Calculated properties

| crystal | symmetry | system | theory | result | measured |
|---|---|---|---|---|---|
| indium sulfide (In2S3) | Imm2 | - | PBEsol+D3(BJ) | calculated smallest direct gap 0.738 eV | In2S3 (β, tetragonal, spinel type, I41/amd): smallest direct gap = 2.03 eV |
| CaSc2SnO6 | R3 | on the lattice of CaY2SnO6 | r2SCAN | mean distance to the nearest neighbour 2.145 Å; mean distance from the Sc site to its 6 nearest neighbours 2.220 Å | - |